{"compound": "Si(100)-(2×1), with one H on each dimer atom versus amorphous SiO2 with 4.1 OH per nm²", "system": "initial uptake of TiBr4 with no inhibitor, precursor at 10 Pa", "method": "transition-state theory on optB88-vdW//r²SCAN+rVV10 (no better than guessing on published processes)", "remark": "r2SCAN+rVV10 missed its lab check on sticking probabilities; first steps on ideal surfaces, not a film's selectivity; one patch of a glass that a learned potential made; the limits are for a further step that takes 1 s or no time; the reference surface relaxed to a lower form; the slab has a lower form; this approach missed its lab check on selectivity; uptake on SiO2 is rough", "lower limit of log₁₀[r_uptake(H-terminated Si)/r_uptake(SiO2)] at 250 °C": -13.3, "lower limit of log₁₀[r_uptake(H-terminated Si)/r_uptake(SiO2)] at 400 °C": -10.2, "lower limit of log₁₀[r_uptake(H-terminated Si)/r_uptake(SiO2)] at 550 °C": -8.3, "upper limit of the log10 uptake rate ratio, H-terminated Si vs. SiO2, at 250 °C": -7.9, "upper limit of the log10 uptake rate ratio, H-terminated Si vs. SiO2, at 400 °C": -6.1, "upper limit of the log10 uptake rate ratio, H-terminated Si vs. SiO2, at 550 °C": -4.9}